Simulation summary

When Cs2ReF6 (cesium hexafluororhenate(IV)) (space group #164) is calculated with r2SCAN, the nearest neighbours (Re–F) is 1.97 Å and the nearest neighbours (Cs–F) is 3.13 Å. When Cs2TiCl6 (space group Fm-3m) is calculated with r2SCAN+rVV10, the nearest neighbours (Ti–Cl) is 2.35 Å and the nearest neighbours (Cs–Cl) is 3.59 Å.